DFT results

Calculations on Sm2MnTiO6 (P21/c, No. 14) with r²SCAN+U+rVV10 yield a B0 of 179 GPa.
Calculations on AgC4N3 (Ima2) with r²SCAN+rVV10 yield a magnetization M of 0.00 μ_B/atom.
Calculations on Th4C2O (R-3m, No. 166) with r2SCAN yield a magnetization M of 0.00 μ_B/atom.
Calculations on Ni2ZrGe (P63/mmc) with r2SCAN yield a current spin polarization (I_maj − I_min)/(I_maj + I_min) of 16 %, a ħω_p (minimum over directions) of 2.08 eV, a largest principal plasma frequency of 4.14 eV, an electron mean free path–resistivity product λρ_0 of 15.7 10⁻¹⁶ Ω m², a ρ × λ (best axis) of 12.9 10⁻¹⁶ Ω m² and a worst-axis ρλ product of 28.4 10⁻¹⁶ Ω m².
With HSE06, we obtain for Rb2ZrSe3 (C2/c, No. 15) a calculated minimum direct energy gap of 2.11 eV.
Calculations on Ag6GeO4(SO4) (I41/amd, No. 141) with HSE06 yield a calculated band-gap energy of 0.88 eV.
Calculations on V5GeSi2 (I4/mcm, No. 140) with r2SCAN yield a modulus of rigidity (G) of 127 GPa and a Young modulus of 313 GPa.
Calculations on the (0001) surface of Pd2Pt (P-3m1) with r2SCAN yield a workfunction of 5.17 eV.
Calculations on YGa28Al3O48 (P1) with r²SCANh yield a magnetization M of 0.00 μ_B/atom.
With r²SCAN+rVV10, we obtain for Ba3Au4Sb4 (C2/m, No. 12) an enthalpy of formation of -0.84 eV atom⁻¹.
Calculations on ordered Mg0.25Cd0.75S (P-43m, No. 215) with r2SCAN yield a B0 of 60 GPa.
Calculations on ZnSnSbP (I212121, No. 24) with G0W0 from r²SCAN (with r²SCAN's spin-orbit coupling added) yield a calculated direct QP gap (G₀W₀+SOC) of 0.32 eV and a calculated G0W0+SOC direct–fundamental gap difference of 0.00 eV.
Calculations on Ga2Se5 (C2/m, No. 12) with HSE06 yield a calculated minimum direct energy gap of 2.13 eV and a bandgap calculated with spin–orbit coupling (SOC) of 1.74 eV.
With r2SCAN, we obtain for TbPdSn (P-62m) an enthalpy of formation of -1.00 eV atom⁻¹.
With HSEsol, we obtain for Cu24P7NSe16S16 (Cm, No. 8) a cell volume per atom of 18.1 Å³ per atom.
Calculations on the (0001) surface of CaBi2Te4 (R-3m) with r²SCAN+rVV10 yield an ionization energy of 5.76 eV.